Computed values

Ca-La-Pt compound Ca2LaPt3 in No. 65 by DFT-r2SCAN → bandwidth of hyperbolic dispersion 0.00 eV, average interband contribution to Im(ε) in the 800–2500 nm range 17
Nb-Pt-Cu compound Nb5Pt4Cu in No. 123 by DFT-r2SCAN → bandwidth of hyperbolic dispersion 0.00 eV, average interband contribution to Im(ε) in the 800–2500 nm range 40
Ba3Zn2In in P4/mmm by DFT-r2SCAN → bandwidth of hyperbolic dispersion 0.00 eV, average interband contribution to Im(ε) in the 800–2500 nm range 27
Ca3Ag2Sn in P4/mmm by DFT-r2SCAN → bandwidth of hyperbolic dispersion 0.00 eV, average interband contribution to Im(ε) in the 800–2500 nm range 17